{"formula": "amorphous InGaZnO4 bearing 6.9 OH groups per square nanometer", "case": "Ga atom (bonded to 3 C, and to O of the surface) of intact adsorbed GaMe3, adsorbate coverage of 0.86 per nm²", "xc": "PBEsol ΔSCF on r2SCAN+rVV10 geometries", "remark": "its lab check passed, but had no case like this; one small patch, and a learned potential made the glass; the surface is metastable, as it has a lower form; its calibration, in a metal, may not carry over; at best metastable, as a reacted form is lower", "Ga 2p3/2 core-level binding energy (CLBE, from the surface's pre-adsorption vacuum level, aligned to one measured peak) [eV]": 1120.92}